According to r²SCAN, ScMgAl (space group P6_3/mmc) has a states at the Fermi level per eV per atom of its element (Sc 3d) of 1.33 and a states at the Fermi level per eV per atom of its element (Al 3p) of 0.54.
At the r²SCAN level, Ca3YAl8 (space group R3m) shows a reflectance (450 nm) of 60 %, a reflectance (550 nm) of 55 %, a reflectance (633 nm) of 54 % and a reflectance (650 nm) of 54 %.
At the r²SCAN level, GaSnF4 (space group C2/m) shows a density of 4.59 g/cm³.
At the r²SCAN level, Tb4FeGa12 (space group Im-3m) shows a mean Bader basin volume (Tb) of 17.0 Å³, a mean Bader basin volume (Fe) of 14.8 Å³ and a mean Bader basin volume (Ga) of 19.2 Å³.
At the r²SCAN level, TiCo3Ir2Al2 (space group P-4m2) shows a magnetisation of 0.53 T and a spin polarisation at Fermi level of 22 %.
According to r²SCAN, Li3Np3TiS8 (space group R-3m) has a states at Fermi level with spin-orbit coupling of 0.13 per eV per atom.
According to r2SCAN+rVV10, SrSn4Se6 (space group P1) has an elastic constant (C11) of 59.2 GPa, an elastic constant (C12) of 9.7 GPa, an elastic constant (C13) of 14.8 GPa, an elastic constant (C22) of 45.3 GPa, an elastic constant (C23) of 9.3 GPa and an elastic constant (C33) of 55.5 GPa.
According to r2SCAN+rVV10 shifted to the HSE06 gap, Au2(Se6)(AsF6)2 (space group P-1) has a refractive index at 589 nm (at 21° from a) of 2.19, a refractive index at 589 nm (at 29° from c) of 2.23 and a refractive index at 589 nm (at 10° from b) of 2.77.